First-principles data

compound, symmetry, case, functional, remark, result
Os, No. 194, "antimony diffusion via vacancies, substitutional on the Os site, paired with V_Os", RPBE on r2SCAN geometries, not checked against measurements, "activation energy for migration within the (001) plane 3.25 eV; upper-bound activation energy for migration in three dimensions 3.41 eV; E_saddle,max (solute hops) − E_min (solute–vacancy pair) 0.92 eV; solute–vacancy binding energy (positive = attractive) 0.95 eV"
molybdenum phosphide MoP, No. 187, "magnesium diffusion via vacancies, substitutional on the Mo site, paired with V_Mo", PBEsol on r2SCAN geometries, not checked against measurements; a structure wasn't relaxed in its final electronic state; a saddle isn't fully relaxed; activation energies built on it missed their lab check, "activation energy for migration within the (001) plane 4.08 eV; upper-bound activation energy for migration in three dimensions 5.74 eV; E_saddle,max (solute hops) − E_min (solute–vacancy pair) 1.04 eV"
diffusion of the N vacancy along the Σ3 (111)[1-10] symmetric tilt grain boundary in rock-salt TiN, -, -, r2SCAN meta-GGA, not checked against measurements, "E_m along [1-10] 3.18 eV; E_m along [11-2] 3.18 eV; minimum migration barrier over directions, relative to the bulk value -0.60 eV; migration barrier in the easiest direction minus the bulk's, plus the segregation energy -0.68 eV"
diffusion of the pair of substitutional Al and a vacancy on Si sites along the Σ11 (113)[1-10] symmetric tilt grain boundary in fluorite CoSi2, -, -, RPBE, not checked against measurements; a lower path may exist, "E_m along [1-10] 2.15 eV; E_m along [33-2] 2.37 eV; minimum migration barrier over directions, relative to the bulk value 0.40 eV; migration barrier in the easiest direction minus the bulk's, plus the segregation energy -1.59 eV"
tungsten carbide WC, No. 187, "iridium diffusion via vacancies, substitutional on the W site, paired with V_W", optB86b-vdW on r2SCAN geometries, not checked against measurements; activation energies built on it missed their lab check, "activation energy for migration within the (001) plane 4.20 eV; upper-bound activation energy for migration in three dimensions 4.34 eV; E_saddle,max (solute hops) − E_min (solute–vacancy pair) 4.20 eV"
diffusion of the pair of substitutional Ta and a vacancy on Si sites along the (112)[1-10] symmetric tilt grain boundary in C11b MoSi2, -, -, r2SCAN meta-GGA, not checked against measurements, "E_m along [1-10] 3.69 eV; E_m along [11-1] 5.04 eV; minimum migration barrier over directions, relative to the bulk value 2.46 eV; migration barrier in the easiest direction minus the bulk's, plus the segregation energy -0.30 eV"
W atom adsorbed on the Si/W-terminated C11b-WSi2(110) surface, -, unreconstructed surface, RPBE, the same calculation in r2SCAN missed its lab check on pure metals' adatoms; its lowest form is W on Si's site plus Si adatom; this ideal face wouldn't be stable in equilibrium, migration barrier parallel to [-110] 2.13 eV; hopping barrier along [-110] measured from the deepest metastable state on the hop path 0.36 eV; diffusion barrier E_m perpendicular to [-110] 2.09 eV; migration barrier across [-110] relative to the lowest metastable state on the path 0.32 eV
rhodium silicide RhSi, No. 62, "magnesium diffusion via vacancies, at a Si lattice site with a paired Si vacancy, cell axes ordered b < a < c", RPBE on r2SCAN geometries, not checked against measurements; activation energies built on it missed their lab check, "E_m along [010] 0.98 eV; upper-bound activation energy for migration in three dimensions 1.81 eV; E_saddle,max (solute hops) − E_min (solute–vacancy pair) 0.40 eV"